Simulation summary

CdPbP2 (I-42d, #122) by PBEsol+D3 -> formation energy 0.07 eV per atom
Ir5RhPt2Al8 (Fmmm, #69) by r2SCAN -> formation energy -1.02 eV per atom
Cs2CuMnCl6 (I4/mmm, #139), neutral H_{i} center, 30-atom supercell, elemental reference states by r2SCAN (remark: doubtful) -> formation energy 0.34 eV
TiV5 (P2/m) by AM05 -> density of states within about 0.4 eV of the Fermi level 1.636 states/eV per atom
Ta4Se3S3 (Pm, #6) by PBEsol -> density of states within about 0.4 eV of the Fermi level 0.385 states/eV per atom, shear modulus (Hill average) 56.07 GPa, Young's modulus (Hill average) 141.7 GPa, highest zone-centre vibration of the computed cell 397.7 cm⁻¹, Poisson's ratio (Hill average) 0.263, longitudinal speed of sound in a polycrystal 4.262 km/s
MgHgPbSiP4 (I-4, #82) by PET-OMAD-S+D3(BJ) (machine-learned potential) -> formation energy -0.04 eV per atom
Rh2Pd (P-3m1, #164) by r²SCAN+SOC -> volume 14.1 Å³ per atom
Mg2V3O8 (C2/m, #12) by PET-OMat-S (machine-learned potential) (remark: without LO-TO splitting) -> highest zone-center phonon frequency 670 cm⁻¹
HfZrGa2 (I41md, #109), (110) surface, 8.1 Å thick film by MACE-MPA-0 (machine-learned potential) -> surface energy 1.56 J/m²
HfZrO (P3m1, #156) by SevenNet-0 (machine-learned potential) -> elastic constant C44 39.36 GPa, Poisson's ratio (Hill average) 0.399, longitudinal speed of sound in a polycrystal 5.548 km/s, transverse speed of sound in a polycrystal 2.271 km/s, elastic Debye temperature 309.6 K
InGa3Al2As6 (C2, #5), (100) surface, 18.2 Å thick film by HISS+SOC -> electron affinity 3.96 eV
WMoS2Te2, Se substituting for S (next to 1 Mo and 2 W) in a sheet, 1 in 12 by HISS (remark: doubtful) -> ionization potential 4.91 eV
Ca3AuSn3Ge2 (P-62m), (10-10) surface, 13.0 Å film by PBEsol -> work function 3.12 eV
LaSnO (P4/nmm, #129), N_{O} center, substituted fraction x = 1/8 by HSE06 -> substitution energy 4.22 eV
Ba3YNb2O9 (P-3m1, #164), neutral Y_{i} center, 30-atom simulation cell by r2SCAN -> density of states within about 0.4 eV of the Fermi level 0.291 states/eV per atom
Sc2I3 (C2/m, #12), Ti_{Sc} center (4-fold site), dopant: Ti, 8.33% by r²SCANh -> net spin moment of the cell 1 μB, largest spin moment on one atom 1.273 μB